First-principles data

RhGeP (space group Pmn21) | r2SCAN meta-GGA | density 7.25 g/cm³ | energy above competing phases 55 meV/atom | cohesive energy 4.74 eV/atom | states at Fermi level 0.20 per eV per atom
rhombohedral AcPaO4 (actinium protactinium oxide) (space group R-3m) | r2SCAN meta-GGA | density 9.69 g/cm³ | energy above competing phases -113 meV/atom | cohesive energy 7.49 eV/atom
monoclinic Zr2AlC (zirconium aluminum carbide) (space group C2/m) | r2SCAN meta-GGA | density 5.27 g/cm³ | cohesive energy 6.37 eV/atom | states at Fermi level 0.29 per eV per atom; vs measured: Zr2AlC (P63/mmc): density 5.3 g/cm³ (theoretical density from lattice parameters)
rorisite (calcium fluorochloride) | r2SCAN meta-GGA | density 3.06 g/cm³ | energy above competing phases -28 meV/atom | cohesive energy 4.94 eV/atom
monoclinic ZnGa2I4 (zinc gallium iodide) (space group P2_1) | r²SCAN+rVV10 | density 4.81 g/cm³ | energy above competing phases 68 meV/atom | cohesive energy 2.37 eV/atom
BN (space group P63/mmc) | r²SCAN+D4 | density 2.16 g/cm³ | energy above competing phases 12 meV/atom; vs measured: density 2.25 g/cm³ (layered, graphite-like)
tetragonal Ta2SiAs2 (space group I-4m2) | r2SCAN meta-GGA | density 10.79 g/cm³ | energy above competing phases 10 meV/atom | cohesive energy 5.84 eV/atom | states at Fermi level 0.22 per eV per atom
trigonal ordered Li2Mg0.5Zn0.5O2 (space group P-3m1) | r2SCAN meta-GGA | density 3.54 g/cm³ | cohesive energy 4.16 eV/atom
cubic Nb3Os intermetallic (space group Fm-3m) | r2SCAN meta-GGA | density 11.65 g/cm³ | energy above competing phases 17 meV/atom | cohesive energy 7.15 eV/atom | states at Fermi level 0.46 per eV per atom; vs measured: Nb3Os (Pm-3n): density 11.59 g/cm³
RbAcTiO4 (space group P4/nmm) | r2SCAN meta-GGA | density 6.53 g/cm³ | energy above competing phases 16 meV/atom | cohesive energy 6.12 eV/atom
orthorhombic NiS2 (nickel disulfide) (space group Pnnm) | r2SCAN meta-GGA | density 4.35 g/cm³ | energy above competing phases 8 meV/atom | cohesive energy 3.94 eV/atom; vs measured: NiS2 (Pa-3): density 4.45 g/cm³ (pycnometry)
La7Sn3C2 (space group I4/mmm) | r2SCAN meta-GGA | density 6.19 g/cm³ | energy above competing phases 10 meV/atom | cohesive energy 5.04 eV/atom | states at Fermi level 0.51 per eV per atom
AlIn[Co(CN)6]2 framework at an applied strain of +1.2% | PBE-D4 | density 1.81 g/cm³ | largest sphere that fits 3.60 Å
rhombohedral LiSc2Po2Te2 (space group R-3m) | r²SCAN+rVV10 | density 6.27 g/cm³ | energy above competing phases 110 meV/atom | cohesive energy 3.94 eV/atom | states at Fermi level 0.32 per eV per atom
triclinic RbVO2(IO3)2 (space group P-1) | r2SCAN meta-GGA | density 4.37 g/cm³ | energy above competing phases -9 meV/atom | cohesive energy 3.78 eV/atom
tetragonal SmIr2Si2 (samarium iridium silicide) (space group I4/mmm) | DFT (PBEsol) | density 11.91 g/cm³ | states at Fermi level 0.41 per eV per atom